Computed values

Cd2Hg4Se3Te3 (Cm, No. 8), In replacing Hg (next to 2 Se and 2 Te), 1 in every 12 substituted by r2SCAN (remark: doubtful) -> energy of substitution -0.4 eV
In5AsSb4 (R-3m, No. 166) by HSE12s -> theoretical band gap 0.0 eV
AlP (aluminum phosphide) (P42/mnm, No. 136), (001) facet, thickness t = 15.6 Å by r2SCAN -> E_vac − E_VBM 5.8 eV
HfTi2N3 (P4/nmm), neutral N vacancy (next to 1 Hf and 5 Ti), 48-atom cell by PBEsol -> density of states within about 0.4 eV of the Fermi energy 0.398 states/eV per atom
Ba-Pd-Bi compound BaPd4Bi2 (P42/mnm, No. 136), neutral Bi vacancy, periodic cell with 28 atoms by PBEsol -> density of states within about 0.4 eV of the Fermi energy 0.571 states/eV per atom
Zr3HfTi2Pd6 (Cmmm) by HSE06 -> ΔHf -0.7 eV per atom
Nb-W compound Nb4W3 (Cm, No. 8), (010) facet, thickness t = 6.4 Å by PBEsol -> theoretical band gap 0.0 eV
6R-TaS2 by r2SCAN -> density of states within about 0.4 eV of the Fermi energy 0.503 states/eV per atom
MnAu2Ag6 (C2/m), (001) surface, 12.1 Å film by r2SCAN -> WF 4.3 eV
Pt-Cu-Sn compound Pt9CuSn2 (P4/mmm, No. 123), neutral antisite Cu on the Pt sublattice (site 3 of 4), periodic cell with 24 atoms by r2SCAN -> average outward breathing displacement of the defect's nearest neighbours -0.031 Å, largest displacement of a host atom 0.055 Å
MnSeF (P3m1, No. 156), freestanding sheet, layer count 3 by r²SCAN+rVV10 -> ⟨dNN⟩ 2.277 Å, distance between the outermost atomic planes 13.20 Å, average layer spacing d_avg 5.335 Å
FrCsAu6Se4 (francium cesium gold selenide) (C2/m, No. 12) by PBEsol -> atomic volume 30 Å³/atom
RbNa2AcI6 (R3), neutral Na vacancy (site 2 of 2), 30-atom cell by r2SCAN -> theoretical largest energy gap near the Fermi level 4.413 eV, theoretical electronic gap between occupied and empty levels 0.000 eV
fcc Ir (Fm-3m, No. 225), substitutional Re, 6.25% Re doping by PBEsol -> density of states within about 0.4 eV of the Fermi energy 0.905 states/eV per atom
Ba2SrS3 (Immm) by HSE06 -> ΔHf -2.3 eV per atom
Ba-Sr-Ca compound Ba5Sr4Ca4 (P-1, No. 2), La replacing Sr, 1 in every 8 substituted by BEEF-vdW -> density of states within about 0.4 eV of the Fermi energy 1.557 states/eV per atom
RbK2OCl (P4/mbm, No. 127) by PBEsol -> C33 50.28 GPa, C44 10.61 GPa, ν_VRH 0.260, polycrystalline longitudinal sound velocity 3.740 km/s, S-wave velocity of the polycrystalline material 2.131 km/s, elastic Debye temperature θD 233.7 K
Ni4GeSi (P4mm, No. 99), Pt replacing Ni (12-fold site), 1 in every 16 substituted by HSE03 -> density of states within about 0.4 eV of the Fermi energy 0.209 states/eV per atom
Gd-Ni-Ga compound GdNiGa4 (P21/m, No. 11), Hf replacing Gd, 1 in every 4 substituted by r2SCAN -> density of states within about 0.4 eV of the Fermi energy 0.296 states/eV per atom, spin polarization ratio near the Fermi energy -1.36 %, total spin magnetic moment of the cell 21.26 μ_B, largest atomic spin magnetic moment 7.090 μ_B
NiPtO4 (nickel platinum oxide) (P2/m, No. 10) by r²SCAN+rVV10 -> mixing enthalpy with respect to P-3m1 NiO2 and P-3m1 PtO2 28.71 meV per atom
Ga2AlB2As5(11-20) surface (R3m, No. 160), thickness t = 7.5 Å by r2SCAN -> ⟨dNN⟩ 2.229 Å, extent of the slab's atomic coordinates along the surface normal 6.709 Å, minimum distance between any two atoms 2.012 Å
Zr3Ta2C5 (zirconium tantalum carbide) (C2/m, No. 12), (100) facet, thickness t = 18.7 Å by r2SCAN -> ⟨dNN⟩ 2.204 Å, extent of the slab's atomic coordinates along the surface normal 17.56 Å, minimum distance between any two atoms 2.031 Å
GaAlS3 (gallium aluminum sulfide) (Cmc21, No. 36), freestanding sheet, layer count 2 by r²SCAN+D3(BJ) -> E_vac − E_CBM 3.7 eV
CoNiGe2 (cobalt nickel germanide) (Pmn21, No. 31), (010) facet, thickness t = 5.3 Å by r2SCAN -> ⟨dNN⟩ 2.342 Å, extent of the slab's atomic coordinates along the surface normal 4.497 Å, minimum distance between any two atoms 2.333 Å